In₂O₃ (amorphous), O atom (bonded to 4 In; 2.83 Å from the defect) at interstitial H (charge +1; as a hydroxyl; nearest metals In at 2.6 Å, In at 2.7 Å, In at 2.8 Å, In at 2.9 Å and In at 2.9 Å) by DFT (r2SCAN) (remark: such values missed their lab check; a learned potential made the glass) → nuclear quadrupole coupling constant C_Q of ¹⁷O -1.07 MHz, quadrupole asymmetry parameter η 0.53
In-Ga-Zn oxide (amorphous, 3:2:1 metal atomic ratio), O atom (bonded to 3 In and 2 Zn at 2.09 to 2.48 Å), quenched structure 5, no defects by DFT (r2SCAN) (remark: such values missed their lab check; a learned potential made the glass) → nuclear quadrupole coupling constant C_Q of ¹⁷O -2.88 MHz, quadrupole asymmetry parameter η 0.17
In-Ga-Zn oxide (amorphous, 1:3:2 metal atomic ratio), O atom (bonded to 2 Ga and 1 Zn; to 3 Ga and 1 Zn without the defect; 3.20 Å from the defect) at an O vacancy with one H 2.5 Å away (charge -1; as H on metal; the missing O was bonded to 2 In, 1 Ga and 1 Zn; the metals nearest to the vacant site are In at 1.8 Å, In at 1.9 Å, Ga at 2.3 Å, Zn at 2.5 Å and Zn at 3.7 Å) by LAK on r2SCAN geometries (remark: such values missed their lab check; a learned potential made the glass; metals trap two of the electrons, and in HSE06 such forms are almost never as stable as charge +1) → nuclear quadrupole coupling constant C_Q of ¹⁷O -3.87 MHz
amorphous In-Ga-Zn oxide (In:Ga:Zn = 5:1:3), O atom (bonded to 2 In and 1 Ga at 1.87 to 2.16 Å), defect-free, quenched sample 6 by DFT (r2SCAN) (remark: such values missed their lab check; a learned potential made the glass) → nuclear quadrupole coupling constant C_Q of ¹⁷O 5.49 MHz, quadrupole asymmetry parameter η 0.32